| Compound | Case | Theory | Remark | Result |
|---|---|---|---|---|
| P21/c Hf₀.₅Zr₀.₅O₂ with 6.25% of the cations replaced by Ti | coherent with the (001) plane of the polar phase at +2% biaxial strain, in its own most stable orientation, one SQS supercell (Hf₁₅Zr₁₅Ti₂O₆₄) | DFT (r2SCAN) | not checked against measurements | smallest of the three pseudocubic lattice parameters 5.126 Å; intermediate axis length of the pseudocubic unit cell 5.131 Å; longest pseudocubic lattice parameter 5.370 Å |
| glassy InGaZnO₄ | O atom (bonded to 2 In, 1 Ga and 1 Zn; 3.59 Å from the defect) at interstitial H (charge -1; as a hydroxyl; nearest metals Ga at 2.5 Å, Ga at 2.7 Å, In at 2.8 Å, Ga at 3.2 Å and Zn at 3.2 Å) | LAK on r2SCAN geometries | such values missed their lab check; a learned potential made the glass; it may ionize in a larger cell; metals trap two of the electrons, and in HSE06 such forms are almost never as stable as charge +1; includes a lasting rearrangement of the glass | ¹⁷O quadrupole coupling constant (C_Q) 2.45 MHz |
| OH-terminated α-cristobalite SiO₂(101), 4.9 single SiOH/nm² | reaction O-HfCl3* + iPrOH → O-HfCl2(OiPr)* + HCl (co-reactant's ligand exchange; following O-H* + HfCl4 → O-HfCl3* + HCl; the grafted Hf is bonded to one O and one OH of the surface), in-plane supercell area 1.63 nm² | HSE06-D3(BJ)//r2SCAN+rVV10 | r2SCAN+rVV10 missed its lab check on barriers | activation energy with respect to the adsorbed reactant 0.98 eV; transition-state energy relative to the separated reactants -0.20 eV; reverse barrier from the adsorbed products 0.08 eV; overall barrier height, largest energy difference between any state and a later, higher one, counting desorption 1.23 eV |
| ligand redistribution ScBr₃(g) + Al(CH₃)₃(g) → Sc(CH₃)Br₂(g) + Al(CH₃)₂Br(g) | - | collision-limit rate theory on CCSD(T)//ωB97X-D3(BJ) | not checked against measurements; no saddle was found, and the real rate may be far lower; the pair may be trapped as a complex | log10 of an upper bound on the high-pressure-limit rate coefficient in cm³ molecule⁻¹ s⁻¹ at 100 °C -14.8; log10 of an upper bound on the high-pressure-limit rate coefficient in cm³ molecule⁻¹ s⁻¹ at 200 °C -13.3; log10 of an upper bound on the high-pressure-limit rate coefficient in cm³ molecule⁻¹ s⁻¹ at 300 °C -12.3; log10 of an upper bound on the high-pressure-limit rate coefficient in cm³ molecule⁻¹ s⁻¹ at 400 °C -11.6 |
| F at the coincidence interface of Rh(111) with Ta-terminated WC-type TaN(0001) | one solute atom per 1.00 nm², matched at 16:13 surface cells, rotated by 13.9°, TaN strained by 1.5% and 1.5% | RPBE | the same calculation in r2SCAN missed its lab check; an idealized interface, with no sites tried inside the TaN; the conductor would break within itself first | ΔW_sep per solute atom (Rice-Wang), solute on the Rh fracture surface, negative for embrittlement -0.90 eV |
| 4H-silicon carbide | Ni_Si, 4H polytype, charge -1, spin 3/2, on the hexagonal site of Si, about C3v symmetry, nucleus: C with 3 Si at 1.84 to 1.85 Å and 1 Ni at 1.99 Å, 1.99 Å from the atom with the most spin | r2SCAN on HSE06 geometries | - | integrated spin magnetization in the atom's Voronoi volume 0.204 electrons |
| added Cu atom in a-SiCN:H (H content 39 at.%) | charge: +1, configurational average over supercells | PBEsol on r2SCAN geometries | not checked against measurements; the glass is a bond-switching model | diffusion barrier for 10 Å of travel starting at the global-minimum site 1.40 eV |
| Ru(0001), with a quarter layer of O in hcp hollows (2×2) | surface Ru atom (bonded to H and 9 Ru, and to Si of the adsorbate; 1.2 Å below the adsorbate-free surface's top heavy atom) beside reacted SiH4 (split into SiH2 (on Ru) and 2 × H (on Ru)), coverage 0.99 per nm² | RPBE ΔSCF on r2SCAN+rVV10 geometries | its lab check passed, but had no case like this; other products may be lower | E_B(Ru 3d5/2) (E_F = 0, calibrated to one experimental line) 279.72 eV; Ru 3d5/2 core-level shift with respect to the substrate line -0.27 eV |
| bare Mo(110) | reaction TaCl5 → TaCl4* + Cl* at a full inhibitor layer of aniline (bound by aniline → C6H6N* + ½ H2; 2.6 per nm²), less one molecule per cell,, 1.54 nm² cell, gas at 10 Pa | transition-state theory on rev-vdW-DF2//r2SCAN+rVV10 | not checked against measurements; with estimated vibrations | log k (base 10, k in s⁻¹) for the surface reaction from the adsorbed state at 400 °C 7.3 |
| pristine W(110) | surface W atom (bonded to 10 W, and to O of the adsorbate; 0.1 Å above the adsorbate-free surface's top heavy atom; one of 2 alike) beside intact adsorbed CO2, surface concentration Γ = 0.88 nm⁻² | r2SCAN on r2SCAN+rVV10 geometries | at best metastable, as a reacted form is lower | atoms-in-molecules (AIM) charge on W in the ground state 0.23 e; Bader charge of W with the core hole (hole charge included) -0.31 e |
| pristine Au(111) | ordered monolayer of the carboxylic acid C19H38O2 (R-COOH → RCOO* + ½ H2, R = octadecyl), molecular coverage 4.58 nm⁻², 1 per periodic cell | BEEF-vdW on rev-vdW-DF2 geometries | not checked against measurements; without the herringbone reconstruction | per-molecule reaction energy ΔE_r (from the uncoated surface and gaseous reactant, ΔE_r < 0 favorable) -0.64 eV; Φ_bare 5.33 eV |
| Pca2_1 HfO₂:V with 12.5% V and 3.12% charge-compensating vacancies, both on the cation sublattice | no applied stress, one SQS realization with cell contents Hf₂₇V₄O₆₄ | hybrid DFT (HSE06) | - | mean static dielectric constant at fixed strain 26.4; low-frequency dielectric constant along [100], the long axis, at constant strain 20.6; b-axis static k value at fixed strain 27.6; polar-axis (c) static dielectric constant, strain-clamped 31.1 |